Computed values

aqueous cleavage of the Si-O bond of Si(OCH3)2(CH2OC(O)(CH2CH2CH3))-OCH3 by OH⁻, microsolvated by 3 extra waters, 1 mol/L etchant, associative route
functional: LC-ωPBE-D3(BJ)/SMD//B3LYP-D4
remark: this method missed its lab check
Gibbs energy of activation at 25 °C taken as the largest increase from the reactants or any preceding minimum: 70.5 kJ/mol
log10 of the pseudo-first-order Eyring rate constant per bond in s⁻¹ at 25 °C and 1 mol/L etchant: 0.4

H$_3$O⁺-mediated Ta–O bond hydrolysis in TaO(OH)$_2$–OTaO(OH)$_2$ (Ta$_2$O$_5$ cluster model) in aqueous solution, microsolvated by 3 additional H2O, c(etchant) = 1 mol/L, bond hydrolysis
functional: PBE0-D3(BJ)/SMD//B3LYP-D4
remark: this method missed its lab check; the metal has fewer neighbors than in many solids, so may react far more easily than its film; the metal may hold too few waters; ωB97M-V's barriers on metals are below measured ones; forms with a further bridge, which can be much lower, were left out
Gibbs energy of activation at 25 °C taken as the largest increase from the reactants or any preceding minimum: 71.6 kJ/mol
log10 of the pseudo-first-order Eyring rate constant per bond in s⁻¹ at 25 °C and 1 mol/L etchant: 0.3